First-principles data

1. rocksalt HfC (Fm-3m, No. 225), Gd atom occupying a Hf lattice site, site fraction 1/16: PET-OMat-S (machine-learned potential) ΔE<sub>sub</sub> 2.52 eV
2. Sc<sub>4</sub>Ru<sub>2</sub>ZnGa (R-3m, No. 166), Sn atom occupying a Zn lattice site, site fraction 1/4: PBEsol ΔE<sub>sub</sub> -0.34 eV
3. Mg<sub>6</sub>LaCu<sub>2</sub> (P4/mmm, No. 123), Au atom occupying a Mg lattice site (site 2 of 3), site fraction 1/24: HSE06 ΔE<sub>sub</sub> -1.14 eV
4. Ni9Ge2As (P4/mmm), Bi substituting for Ge, 1 in 8: PBEsol ΔE<sub>sub</sub> 2.31 eV
5. Zr<sub>3</sub>GeO<sub>8</sub> (I-42m, No. 121), La atom occupying a Zr lattice site (8-fold site), site fraction 1/12: PET-OMat-S (machine-learned potential) ΔE<sub>sub</sub> 1.98 eV
6. Li<sub>2</sub>Sn<sub>2</sub>Se<sub>3</sub> (P-1, No. 2), Ga atom occupying a Sn lattice site, site fraction 1/10: PET-MAD-S 1.6 (machine-learned potential) ΔE<sub>sub</sub> 0.63 eV
7. CuInSTe (Cc, No. 9), Sb atom occupying a Te lattice site, site fraction 1/8: r2SCAN ΔE<sub>sub</sub> 1.06 eV
8. N<sub>5</sub>S<sub>5</sub>Cl (C2/c, No. 15), P atom occupying a N lattice site (site 1 of 3), site fraction 1/20: rVV10 ΔE<sub>sub</sub> -0.30 eV